Calculated properties

formula; space group; case; theory; remark; result
Ca4Sb2S; I-42d, No. 122; p-type conduction; HSE06 + spin-orbit coupling; -; "peak thermoelectric power factor per relaxation time at 300 K 3.4 ×10¹⁰ W/(m K² s); peak thermoelectric power factor per relaxation time at 600 K 11 ×10¹⁰ W/(m K² s); peak thermoelectric power factor per relaxation time at 900 K 17 ×10¹⁰ W/(m K² s)"
Mg2ScNbO6; R3, No. 146; negative charge carriers (e⁻); HSE06 + spin-orbit coupling; -; "peak thermoelectric power factor per relaxation time at 300 K 24 ×10¹⁰ W/(m K² s); peak thermoelectric power factor per relaxation time at 600 K 37 ×10¹⁰ W/(m K² s); peak thermoelectric power factor per relaxation time at 900 K 39 ×10¹⁰ W/(m K² s)"
NbN; I41md, No. 109; -; DFT (r2SCAN); -; "vibrational frequency with the highest IR intensity 514 cm-1; I_IR of the strongest band 553 km/mol; total infrared absorption intensity 998 km/mol; maximum polar LO phonon wavenumber 564 cm-1"
Au3NbTe4; P-43m; electrons; r2SCAN + spin-orbit coupling; The undoped crystal's own electrons and holes change the coefficient by 10 μV/K or more up to 10¹⁸ per cm³ at 900 K, and the second set's often at heavier doping and lower temperature too. Those values hang on the gap, and on giving electrons and holes the same relaxation time. r2SCAN usually makes a gap too narrow. HSE06 gives these bands a gap of 1.46 eV; "peak thermoelectric power factor per relaxation time at 300 K 33 ×10¹⁰ W/(m K² s); peak thermoelectric power factor per relaxation time at 600 K 43 ×10¹⁰ W/(m K² s); peak thermoelectric power factor per relaxation time at 900 K 46 ×10¹⁰ W/(m K² s)"
CuIn3Sb2Te2; P-4m2, No. 115; -; r2SCAN+rVV10; -; "square root of the per-axis mean-square displacement (MSD) of Cu at 298 K 0.138 Å; square root of the per-axis mean-square displacement (MSD) of In at 298 K 0.126 Å; square root of the per-axis mean-square displacement (MSD) of Sb at 298 K 0.118 Å; square root of the per-axis mean-square displacement (MSD) of Te at 298 K 0.110 Å"
SrMgCr2O8; P-3m1; -; DFT (r2SCAN); has imaginary modes; "largest imaginary phonon frequency -61 cm-1; ω_max 1041 cm-1; highest zone-center longitudinal optical phonon frequency 1027 cm-1"
GaSi3C3N; Pm, No. 6; -; DFT (r2SCAN); -; "shortest Si–N bond length 1.79 Å; shortest Si–C bond length 1.86 Å; shortest Ga–N bond length 1.99 Å"
Cu2CdSiSe2S2; C2; -; DFT (r2SCAN); -; formation energy -0.6 eV per atom
Ba(ClO3)2; Fdd2, No. 43; -; DFT (r2SCAN); signs depend on the cell's orientation; "piezoelectric coefficient e15 -0.24 C/m2; piezoelectric coefficient e24 0.02 C/m2; piezoelectric coefficient e31 0.14 C/m2; piezoelectric coefficient e32 -0.08 C/m2; piezoelectric coefficient e33 -0.06 C/m2"
HfSn2; P6222; -; PBEsol + spin-orbit coupling; -; "plasma frequency ω_p 4.5 eV; r.m.s. band velocity at the Fermi level 0.64 ×10⁶ m/s; Fermi-level density of states g(E_F) summed over spin 0.42 per eV per atom; electron–phonon coupling constant λ 0.34; transport electron-phonon coupling constant 0.35; phonon energy at which the cumulative transport electron-phonon coupling reaches half its total 12 meV"
Ba2ErCu3O6; P4/mmm, No. 123; -; DFT (r2SCAN); -; formation energy -2.1 eV per atom
CuAsO3; R-3, No. 148; -; r2SCAN + spin-orbit coupling; "The undoped crystal's own electrons and holes change the coefficient by 10 μV/K or more up to 10²¹ per cm³ at 300 K, up to 10²¹ at 600 K and up to 10²¹ at 900 K, and the second set's often at heavier doping and lower temperature too. Those values, of which some even have their sign reversed, hang on the overlap, and on giving electrons and holes the same relaxation time. r2SCAN can close a real gap. HSE06 gives these bands a gap of 0.80 eV; The holes are so heavy that they may hop rather than move in bands, which the calculation assumes"; "intrinsic charge-carrier density (n_i, 300 K) 1.6e+20 cm^-3; intrinsic charge-carrier density (n_i, 600 K) 2.9e+20 cm^-3; intrinsic charge-carrier density (n_i, 900 K) 4.4e+20 cm^-3"